Compound & Space group & Method & Density of states within about 0.2 eV of the Fermi level [states/eV per atom] & Spin polarisation near the Fermi level [%] & Shear modulus (Hill average) [GPa] & Young's modulus (Hill average) [GPa] & Elastic constant C11 [GPa] & Elastic constant C12 [GPa] \\
\hline
O3ScV & No. 148 & DFT (PBEsol) & 0.564 & 99.99 & 56.52 & 155.3 & 286.3 & 210.0 \\